Calculated properties

1. PbNiPdO₄ (space group Imma): r2SCAN+U field gradient Vzz (Pb) 13.2 ×10²¹ V/m², field gradient's asymmetry (Pb) 0.01, field gradient Vzz (Ni) -1.41 ×10²¹ V/m², field gradient's asymmetry (Ni) 0.10, quadrupole coupling size (Ni) 5.53 MHz, highest NQR line (Ni) 2.77 MHz
2. LiBa2CuAs2 (space group P-6m2): r2SCAN+rVV10 field gradient Vzz (Li) 0.39 ×10²¹ V/m², field gradient's asymmetry (Li) 0.00, quadrupole coupling size (Li) 0.375 MHz, highest NQR line (Li) 0.188 MHz, field gradient Vzz (Ba) -5.57 ×10²¹ V/m², field gradient's asymmetry (Ba) 0.00
3. Ni₉AlAs₂ (space group P4/mmm): r2SCAN meta-GGA field gradient Vzz (Al) -0.06 ×10²¹ V/m², field gradient's asymmetry (Al) 0.00, quadrupole coupling size (Al) 0.228 MHz, highest NQR line (Al) 0.068 MHz, field gradient Vzz (As) 1.18 ×10²¹ V/m², field gradient's asymmetry (As) 0.00
4. Rb₂LiCrBr₆ (space group P3̄m1): r2SCAN+U+rVV10 field gradient Vzz (Rb) 1.82 ×10²¹ V/m², field gradient's asymmetry (Rb) 0.00, quadrupole coupling size (Rb) 5.87 MHz, highest NQR line (Rb) 2.94 MHz, field gradient Vzz (Li) 0.027 ×10²¹ V/m², field gradient's asymmetry (Li) 0.00
5. Sc₂CoCuGa₄ (space group Amm2): r2SCAN meta-GGA field gradient Vzz (Co) 3.86 ×10²¹ V/m², field gradient's asymmetry (Co) 0.28, quadrupole coupling size (Co) 39.2 MHz, highest NQR line (Co) 8.32 MHz, field gradient Vzz (Cu) 2.95 ×10²¹ V/m², field gradient's asymmetry (Cu) 0.37
6. C3H7NO2S (space group P21/c): r2SCAN+rVV10 field gradient Vzz (N) 3.12 ×10²¹ V/m², field gradient's asymmetry (N) 0.16, quadrupole coupling size (N) 1.54 MHz, highest NQR line (N) 1.22 MHz, field gradient Vzz (S) -25.4 ×10²¹ V/m², field gradient's asymmetry (S) 0.61
7. Bi₃AsTe₃S₃ (space group R3m): r2SCAN+rVV10 field gradient Vzz (As) -2.47 ×10²¹ V/m², field gradient's asymmetry (As) 0.00, quadrupole coupling size (As) 18.6 MHz, highest NQR line (As) 9.29 MHz
8. CsLiWO₄ (cesium lithium tungstate) (space group Cc): r2SCAN meta-GGA field gradient Vzz (Cs) 2.20 ×10²¹ V/m², field gradient's asymmetry (Cs) 0.05, quadrupole coupling size (Cs) 0.182 MHz, highest NQR line (Cs) 0.039 MHz, field gradient Vzz (Li) -0.02 ×10²¹ V/m², field gradient's asymmetry (Li) 0.24
9. HgSnI2 (space group R3m): r2SCAN+rVV10 field gradient Vzz (Sn) 0.71 ×10²¹ V/m², field gradient's asymmetry (Sn) 0.00
10. KPbCr2F9 (space group Pnma): r2SCAN+U field gradient Vzz (K) -1.88 ×10²¹ V/m², field gradient's asymmetry (K) 0.65, quadrupole coupling size (K) 2.74 MHz, highest NQR line (K) 1.46 MHz, field gradient Vzz (Pb) -10.6 ×10²¹ V/m², field gradient's asymmetry (Pb) 0.85
11. Tb₂MnGa₆ (space group Fm3̄m): r2SCAN meta-GGA field gradient Vzz (Tb) 0.00 ×10²¹ V/m², field gradient Vzz (Mn) 0.00 ×10²¹ V/m², field gradient Vzz (Ga) -1.37 ×10²¹ V/m², field gradient's asymmetry (Ga) 0.00, quadrupole coupling size (Ga) 5.65 MHz, highest NQR line (Ga) 2.83 MHz
12. LiBaScS₃ (space group Cmcm): r2SCAN meta-GGA field gradient Vzz (Li) -0.028 ×10²¹ V/m², field gradient's asymmetry (Li) 0.42, quadrupole coupling size (Li) 0.027 MHz, highest NQR line (Li) 0.014 MHz, field gradient Vzz (Ba) 4.32 ×10²¹ V/m², field gradient's asymmetry (Ba) 0.15
13. Cu₃FeCmTi₃O₁₂ (space group R3̄): r2SCAN+U field gradient Vzz (Ti) -2.75 ×10²¹ V/m², field gradient's asymmetry (Ti) 0.35, quadrupole coupling size (Ti) 16.4 MHz, highest NQR line (Ti) 3.48 MHz
14. Y₂Co₃Si (space group R3̄m): r2SCAN meta-GGA field gradient Vzz (Y) 1.19 ×10²¹ V/m², field gradient's asymmetry (Y) 0.00, field gradient Vzz (Co) 3.20 ×10²¹ V/m², field gradient's asymmetry (Co) 0.52, quadrupole coupling size (Co) 32.5 MHz, highest NQR line (Co) 6.77 MHz
15. Cs₃CdIn₃Br₈ (space group R3̄m): r2SCAN+rVV10 field gradient Vzz (Cs) 6.25 ×10²¹ V/m², field gradient's asymmetry (Cs) 0.60, quadrupole coupling size (Cs) 0.518 MHz, highest NQR line (Cs) 0.107 MHz, field gradient Vzz (Cd) -0.48 ×10²¹ V/m², field gradient's asymmetry (Cd) 0.00
16. Y4In3Ga (space group P4/mmm): r2SCAN meta-GGA field gradient Vzz (Ga) 0.68 ×10²¹ V/m², field gradient's asymmetry (Ga) 0.00, quadrupole coupling size (Ga) 2.80 MHz, highest NQR line (Ga) 1.40 MHz